DFT results

* Si-rich a-SiN:H (13% H) containing one added Mo atom, charge q = +4, E_F − E_VBM = E_g/2, mean of the per-cell minimum-energy sites: DD-PBE0 on r²SCAN geometries (remark: not checked against measurements; the glass is a bond-switching model; charge or spin leaves the guest in some cells) solution energy relative to a free Mo atom 2.87 eV
* •Ge≡Si3 dangling-bond center close to the SiO2/relaxed Si0.75Ge0.25(001) interface, 0.6 Å into the Si0.75Ge0.25 from interface 2, Fermi level at the VBM of Si0.75Ge0.25, against H2 molecules: HSE06 hybrid DFT (remark: one site in one model; not checked against measurements) defect formation energy at charge +1, measured from the H-passivated configuration of the site 1.11 eV, defect formation energy at charge 0, measured from the H-passivated configuration of the site 0.88 eV, defect formation energy at charge -1, measured from the H-passivated configuration of the site 1.58 eV
* non-crystalline In–Ga–Zn oxide with [In]:[Ga]:[Zn] = 1:2:1, Zn atom (bonded to 5 O at 1.96 to 2.27 Å), quenched, defect-free, sample ID 3: r2SCAN meta-GGA (remark: such values missed their lab check; a learned potential made the glass; the sign means little, as η is near 1) ⁶⁷Zn quadrupolar coupling constant C_Q 16.4 MHz, asymmetry η_Q of the quadrupole coupling tensor 0.90
* the gas-phase reaction AlHCl2 → AlCl + HCl: CCSD(T)//PBE0-D3(BJ) (remark: the same calculation in ωB97M-V missed its lab check) molar enthalpy of reaction at 298 K 211.9 kJ/mol
* non-crystalline Si3N4 with 4.3 surface NH2 and 4.3 surface NH per square nanometer, reaction C5HF6O2* + H2O → Hhfac + OH* at a full inhibitor layer of hexafluoroacetylacetone (enol) (bound by Hhfac + NH2* → C5HO2F6* + NH3; 1.7 per nm²), in-plane cell area 1.16 nm²: r²SCAN+rVV10 (remark: one patch of a glass that a learned potential made; the slab has a lower form) d_TS(H–O) of the bond formed in the reaction 1.50 Å, d_TS(O–Si) of the bond formed in the reaction 2.08 Å, O–H separation at the saddle point for the bond that breaks 1.02 Å, O–Si separation at the saddle point for the bond that breaks 1.77 Å, lower bound on the imaginary frequency along the reaction coordinate at the transition state 46 cm-1, zero-point vibrational energy (ZPVE) correction to the transition-state energy vs separated reactants 0.11 eV
* gaseous Zn(nBu), name: butylzinc: ωB97M-V//ωB97X-D3(BJ) (remark: not checked against measurements) IE_v 6.92 eV, adiabatic ionization potential 6.75 eV, vertical electron affinity 0.70 eV, EA (adiabatic) 0.80 eV, vertical electron detachment energy of the anion 0.88 eV
* tetragonal PbTiO3(001) thin film (space group P4mm) with platinum (001) top and bottom electrodes shorted together, 17 cation planes thick, ending in PbO, fcc Pt strained to fit the film, single domain, with Ba in place of all the outermost cations at its top interface, polarized toward the top interface, planes counted from the interface that the polarization points away from: r²SCAN+rVV10 (remark: not checked against measurements) LDOS at E_F (cation plane 1) 0.11 per eV per cation, LDOS at E_F (cation plane 2) 0.038 per eV per cation, LDOS at E_F (cation plane 3) 0.0047 per eV per cation, LDOS at E_F (cation plane 4) 0.0021 per eV per cation, LDOS at E_F (cation plane 5) 0.00012 per eV per cation, LDOS at E_F (cation plane 6) 0.00011 per eV per cation
* Ni substituting for Rh at the Σ3 (111)[1-10] symmetric tilt grain boundary in CsCl-type RhAl, one solute atom per 0.61 nm²: DFT (PBEsol) (remark: not checked against measurements) segregation energy at the most stable site, relative to a substitutional site in bulk RhAl (negative = favorable segregation) -0.18 eV
* the reaction BBB* → B2* + B* on Ni/Si-terminated NiSi(111): harmonic transition-state theory on r²SCAN+rVV10//rev-vdW-DF2 (remark: the same calculation in rev-vdW-DF2 missed its lab check on barriers; the surface itself rearranges; the saddle has no imaginary mode on a rigid slab; the barrier may be too low, as DFT didn't follow the whole path) decadic logarithm of the forward rate coefficient in s⁻¹ at 200 °C 4.9, decadic logarithm of the forward rate coefficient in s⁻¹ at 300 °C 6.3, decadic logarithm of the forward rate coefficient in s⁻¹ at 400 °C 7.3
* monoclinic hafnium oxide, vacant Hf site, total magnetic moment 0 μB for q = -2 and 1 μB for q = -3, metastable configuration at q = -3: HISS (remark: one charge is never the lowest (negative U)) ΔQ in the one-dimensional configuration coordinate diagram (-2/-3) 6.61 amu^½ Å, maximum atomic displacement between charge states -2 and -3 0.83 Å
* an isolated pair of neutral Zr and Os atoms, lowest electronic state found, head-on collision, by centre-of-mass energy: scalar-relativistic CCSD(T) (remark: not checked against measurements; less sure, as one determinant describes the pair poorly) classical turning point at 1000 eV 0.711 Å
* low-cristobalite SiO2 (101) facet terminated by single silanols at 4.9/nm², Si atom (in C4H12NOSi; bonded to O, N and C, and to O of the surface) of the adsorbed product of the step O-SiMe2(NMe2)* + N2O → O-SiMe(NMe2)(OMe)* + N2 (earlier: SiMe2(NMe2)2 binds at O-H and loses NMe2 as HNMe2), adsorbed at an areal density of 0.61/nm²: PBEsol ΔSCF on r²SCAN+rVV10 geometries (remark: not checked against measurements; the product may have lower forms) ΔE_b(Si 2p3/2) vs. gas-phase (CH3)2Si[N(CH3)2]2 (Si bonded to 2 N and 2 C) 1.68 eV